Computed values

PBE+D3(BJ) run on ReSSe (P-3m1), sheet, 4 layers finished: WF = 4.21 eV
DFT-PBE run on AgAu (101) surface (P4/mmm, tetragonal), 9.4 Å slab (remark: doubtful: the k-mesh, or the interpolation on it, may be too coarse) finished: WF = 4.95 eV
DFT-PBEsol run on ordered Mg₀.₂Zn₀.₈O (100) surface (C2/m, monoclinic), 8.7 Å slab finished: WF = 4.99 eV
PW91 run on Zr₆CN₅ (100) surface (C2/m, monoclinic), 14.5 Å slab finished: WF = 2.13 eV
DFT-PBEsol run on germanium dioxide, (100)-cut slab, ~11 Å thick, outermost O replaced by Te finished: WF = 5.45 eV
DFT-PBE run on MgPb (001) surface (Pmma, orthorhombic), 5.3 Å slab finished: WF = 4.13 eV
vdW-DF-cx run on fluorite-type CoSi2 (Fm-3m), (111) surface, 6.1 Å film finished: WF = 5.27 eV; vs experimental value: CoSi2 (Fm-3m): work function = 4.62 eV (polycrystal)
DFT-r2SCAN run on omega-phase zirconium (0001) surface, 14.5 Å slab finished: WF = 3.27 eV; vs experimental value: Zr (P63/mmc): work function = 4.21 eV (polycrystal, thermionic)
DFT-PBEsol run on RuNiSi₂ (100) surface (P2₁, monoclinic), 9.1 Å slab finished: WF = 4.53 eV
DFT-r2SCAN run on Pt2Mo-type VNi₂ (110) surface, 10.2 Å slab finished: WF = 4.95 eV
DFT-PBE run on rock salt nickel hydride (110) surface, 21.1 Å slab finished: WF = 4.46 eV
optB88-vdW run on titanium diselenide, point defect Bi_Ti in a sheet, 25% Bi doping finished: WF = 5.82 eV
DFT-r2SCAN run on ordered Sn₀.₅Ge₀.₅, (100)-cut slab, ~11 Å thick, outermost Sn replaced by Si finished: WF = 4.27 eV
PBE+SOC run on ScRu, (110)-cut slab, ~9 Å thick, outermost Sc replaced by Hf finished: WF = 4.26 eV
DFT-PBE run on In4Sn (C2/m), (010) surface, 3.6 Å film finished: WF = 3.97 eV
r2SCAN+rVV10 run on Ge₂SiC (11-20) surface (P3m1, trigonal), 5.3 Å slab finished: WF = 5.24 eV
rev-vdW-DF2 run on CoSnCl₆ (R3, rhombohedral), nanosheet, thickness of 2 layers finished: WF = 6.53 eV
vdW-DF2 run on CoNiAl2 (P21), (001) surface, 4.6 Å film finished: WF = 4.03 eV
DFT-PBE run on rutile vanadium dioxide (001) surface, 7.0 Å slab finished: WF = 4.52 eV; vs experimental value: VO2 (P21/c): work function = 4.81 eV
DFT-PBE run on Ti₂CN (10-10) surface (R-3m, rhombohedral), 5.2 Å slab finished: WF = 3.85 eV
DFT-PBEsol run on C54-titanium disilicide (001) surface, 10.6 Å slab finished: WF = 3.75 eV; vs experimental value: TiSi2 (Fddd): work function = 3.95 eV
DFT (LDA) run on PaC2 (I4/mmm), (001) surface, 6.1 Å film finished: WF = 4.40 eV
DFT-r2SCAN run on Zr₂Ti₂VN₅ (010) surface (Imm2, orthorhombic), 4.4 Å slab (remark: doubtful) finished: WF = 2.55 eV
revPBE run on SiC (R3m), (11-20) surface, 7.7 Å film finished: WF = 4.69 eV; vs experimental value: SiC (alpha, P63mc): work function = 4.6 eV (300 K)